First-principles data

DFT (r2SCAN) gives the recoil ejection of InF from the surface of initially bare amorphous InGaZnO4, then modified (O replaced by 2 F: 0.9 per nm²) (kick along the outward normal to the group InF as a whole with ligands that it shared with its neighbours, which has 3 In-O and 1 F-Ga bonds to the surface and whose In lies 1.10 Å below the highest atom, 1.16 nm² cell at 0 K) (remark: a learned potential made the glass) a mean length of its In-O bonds to the surface (before the kick) of 2.04 Å, a length of its F-Ga bond to the surface (before the kick) of 1.94 Å, a In-F bond length within the group (before the kick) of 2.12 Å, a total Bader charge of the group (before the kick) of 1.10 e, a Bader charge of the kicked In (before the kick) of 1.85 e and a mean Bader charge of the Ga bonded to it (before the kick) of 1.93 e.